Calculations on ZrSi2(021) [Cmcm]/CrSb(10-10) [P6_3/mmc] with r2SCAN+rVV10 yield a work of separation of 1.75 J/m², a minimum distance across the interface d_min of 2.32 angstrom and a contact potential difference Φ(ZrSi2) − Φ(CrSb) of -0.14 eV.
Calculations on HgCdTe2(100) [P-4m2] [zincblende (110)]/Ga2AsP(100) [P-4m2] [zincblende (110)] with r2SCAN+rVV10 yield a work of separation of 0.58 J/m², a minimum distance across the interface d_min of 2.48 angstrom and an interface dipole of -0.05 eV.
With r2SCAN+rVV10, we obtain for SrSiO3(10-1) [C2/c]/YVO4(100) [I4_1/amd] a work of separation of 1.08 J/m², a minimum distance across the interface d_min of 2.23 angstrom and an interface dipole of -0.39 eV.
Calculations on I-42d CuAlSe2(110) on P4/nmm SnO(001) with r2SCAN+rVV10 yield a work of separation of 0.41 J/m², a minimum distance across the interface d_min of 2.57 angstrom and an interface dipole of 1.02 eV.
Calculations on P-4m2 InGaSb2(100) [zincblende (110)] on Pnma CaSnO3(100) with r2SCAN+rVV10 yield a work of separation of 1.02 J/m², a minimum distance across the interface d_min of 1.83 angstrom and an interface dipole of -0.71 eV.
Calculations on Sn(100) [I4_1/amd]/NbIr3(100) [Pm-3m] with r2SCAN+rVV10 yield a work of separation of 3.79 J/m², a minimum distance across the interface d_min of 2.66 angstrom and a contact potential difference Φ(Sn) − Φ(NbIr3) of -0.94 eV.
Calculations on BaWO4(001) [I4_1/a]/SiS2(010) [Ibam] with r2SCAN+rVV10 yield a work of separation of 0.34 J/m², a minimum distance across the interface d_min of 3.11 angstrom and an interface dipole of 0.19 eV.
With r2SCAN+rVV10, we obtain for Pt(111) on RuO2(110) (rutile structure) a work of separation of 1.77 J/m², a work of adhesion Wad (at most 2γ_metal) of 1.77 J/m², an angle of contact of 99 deg and an interface spacing of 1.68 angstrom.
With r2SCAN+rVV10, we obtain for Hf3AlN(001) [Cmcm]/ScPd3(111) [Pm-3m] a work of separation of 3.68 J/m², a minimum distance across the interface d_min of 2.38 angstrom and a contact potential difference Φ(Hf3AlN) − Φ(ScPd3) of -0.54 eV.
With r2SCAN+rVV10, we obtain for AlInN2(100) [Pmc2_1] [wurtzite (11-20)]/AlInP2(112) [P-4m2] [zincblende (110)] a work of separation of 1.62 J/m², a minimum distance across the interface d_min of 1.72 angstrom and an interface dipole of -0.79 eV.
With r2SCAN+rVV10, we obtain for NiSi(001) [Pnma]/Ti2AlC(0001) [P6_3/mmc] a work of separation of 4.34 J/m², a minimum distance across the interface d_min of 2.37 angstrom and a contact potential difference Φ(NiSi) − Φ(Ti2AlC) of -0.12 eV.
Calculations on TaMoN(001) [P4/nmm]/GeTe(11-20) [R3m] with r2SCAN+rVV10 (remark: this method failed a lab check: work of separation) yield a work of separation of 1.02 J/m².